BaSrGaGeN (P2_1/m, monoclinic), at 300 K by r²SCAN+rVV10 => a-axis lattice thermal conductivity of a single 100 nm grain 1.6 W m⁻¹ K⁻¹, grain-interior phonon thermal conductivity parallel to b at 100 nm grain size 3.4 W m⁻¹ K⁻¹, intragranular κ_lat along the c axis (grain size 100 nm) 1.4 W m⁻¹ K⁻¹
ZnIn2Te3S (P1), at 600 K by r²SCAN+rVV10 => frequency at 50% cumulative lattice thermal conductivity 28 cm⁻¹, frequency at 90% cumulative lattice thermal conductivity 53 cm⁻¹
Ag2FeInO4 (P-3m1, trigonal), at 600 K by r²SCAN+U => phonon frequency at 50% of cumulative κ_lat (grain size 100 nm) 98 cm⁻¹, phonon frequency at 90% of cumulative κ_lat (grain size 100 nm) 236 cm⁻¹
Y2CuInS4 (Cmcm) by r2SCAN => largest phonon frequency in the Brillouin zone 341 cm⁻¹, highest LO phonon frequency at Γ 341 cm⁻¹, mean vibrational frequency 169 cm⁻¹, Debye temperature from the mean lattice vibrational frequency 324 K, width of the largest phonon bandgap 23 cm⁻¹, zero-point vibrational energy 31.4 meV per atom
ordered Mg0.8Zn0.2Se (R3m, rhombohedral), conduction electrons by r²SCAN with spin–orbit coupling => thermoelectric power at 600 K and a carrier density of 1e+18 cm⁻³ -392 μV K⁻¹, thermoelectric power at 600 K and a carrier density of 1e+19 cm⁻³ -204 μV K⁻¹, thermoelectric power at 600 K and a carrier density of 1e+20 cm⁻³ -59 μV K⁻¹
RbSbBrF3 (P-1, triclinic) by r2SCAN => RMS atomic displacement (Br, a axis, 298 K) 0.198 angstrom, root-mean-square displacement of bromine atoms along b at 298 K 0.162 angstrom, u_rms of Br along c at 298 K 0.167 angstrom, RMS atomic displacement (F, a axis, 298 K) 0.158 angstrom, root-mean-square displacement of fluorine atoms along b at 298 K 0.186 angstrom, u_rms of F along c at 298 K 0.178 angstrom
Ca2GaAlO5 (Ima2) by r2SCAN => electronic part of the relative permittivity (εel) 3.42, ionic dielectric constant 8.75, optical refractive index 1.85, Δn 0.054, reflectivity below the band gap 0.089, high-frequency polarizability α∞ 11.1 Å³ per formula unit
MnHf4(PO4)6 (R-3), at 300 K by r²SCAN+U => a-axis phonon thermal conductivity κph 1.5 W m⁻¹ K⁻¹, lattice thermal conductivity κl in the b direction 1.5 W m⁻¹ K⁻¹, lattice thermal conductivity κl in the c direction 1.2 W m⁻¹ K⁻¹